First-principles data

## TiCoY₂O₆ [P2₁/c]
r2SCAN+U shifted to the HSE06 gap results
photon energy hν at the 1 per micron onset of direct absorption: 3.97 eV
theoretical optical absorption onset relative to Eg: 0.15 eV
photon energy hν at the 10 per micron onset of direct absorption: 4.26 eV
α at 589 nm (direct transitions only): 0.00 per μm
limiting efficiency of a 0.5-micrometre-thick solar cell based on the direct absorption spectrum: 0.1 %

## AlGa₃Ag₄Ba₂ [P-4m2]
DFT-r2SCAN results
Ga 4p electron count per atom (filled states): 2.6
DOS-weighted average of E − EF over occupied Ga 4p states: -2.15 eV
Al 3p electron count per atom (filled states): 2.4
DOS-weighted average of E − EF over occupied Al 3p states: -2.38 eV

## LiRbB₂Br₈ [R-3]
DFT-HSE06 results
theoretical E_gap: 5.98 eV

## AmICl [Pnma]
r2SCAN+rVV10 results
b-axis electron effective mass: 0.47 m0
conduction-band effective mass along a: 0.50 m0
electron mass parallel to the c-axis: 0.55 m0